Calculated properties

Crystal & Space group & Case & Method & Remark & Result & observed \\
\hline
Sr4HfTiZr2O12 & P4/m & - & DFT-PBEsol & - & one-third of the trace of the high-frequency dielectric tensor 4.959 & - \\
ScAlN2 (11-20) surface & P3m1 & thickness t = 6.7 Å & DFT (LDA) & - & E_vac − E_VBM 4.67 eV & - \\
monoclinic KO3Cl & P21/m & (010) surface, 11.2 Å film & PBE0@PBE & - & CBM depth below vacuum 0.57 eV & - \\
1T-platinum ditelluride (10-10) surface & - & thickness t = 14.0 Å & DFT-PBEsol & - & average distance from each atom to its closest neighbor 2.649 angstrom; distance between the top and bottom atomic planes of the slab 12.54 angstrom; minimum distance between any two atoms 2.632 angstrom & - \\
Mg2CdZnTeSO2 & Pm & - & SevenNet-0 (machine-learned potential) & - & formation enthalpy -1.23 eV atom⁻¹ & - \\
KCaCO3F & P-6m2 & rubidium incorporated on the potassium sublattice, 1/4 substitution & PBE+D3 & doubtful: it includes the strain energy of another functional's geometry & substitution energy E_sub 0.10 eV & - \\
BiSbSTe2 & R3m & sheet, 1 layer & PBE+D3(BJ) & - & harmonic mean of the directional hole effective masses 0.289 m_0 & - \\
Zn4S3O & P-43m & - & MACE-MPA-0 (machine-learned potential) & - & formation enthalpy -0.94 eV atom⁻¹ & - \\
GeSiO4 (1 0 0) surface & P-42_1m & thickness t = 8.7 Å & DFT-PBEsol & - & computed Eg 2.77 eV & - \\
MgZn2O3 & P1 & neutral zinc vacancy (site 1 of 4), 24 atoms/cell & DFT-PBE & - & net spin magnetisation per cell 1.998 Bohr magnetons; largest local magnetic moment (spin contribution) 0.348 Bohr magnetons & - \\
Si4CGe3 & Amm2 & neutral antisite carbon on the silicon sublattice (next to 2 C), 32 atoms/cell & DFT-PBEsol & - & displacement d_max of the most displaced host atom 0.566 angstrom & - \\
Co3Ru (0001) surface & P6_3/mmc & thickness t = 4.0 Å & DFT-r2SCAN & doubtful & E_vac − EF 4.85 eV & - \\
NaCl-type barium monotelluride (1 1 0) surface & - & thickness t = 14.7 Å & DFT-PBE & - & E_vac − E_VBM 3.70 eV & BaTe (cubic, Fm-3m): ionisation energy 4.8 eV (298 K, photoelectric threshold) \\
CdZn4S5 & R3m & (11-20) surface, 3.8 Å film & DFT-r2SCAN & - & E_vac − E_VBM 6.29 eV & - \\
K2TiF6 & P-3 & neutral K vacancy, 27-atom cell, from the pure elements & DFT-PBE & - & formation energy E_f 6.82 eV & - \\
Sb4SeTe5 & C2/m & lead incorporated on the antimony sublattice (next to 3 Se and 3 Te), 1/12 substitution & PBE+D3(BJ) & - & substitution energy E_sub -0.19 eV & - \\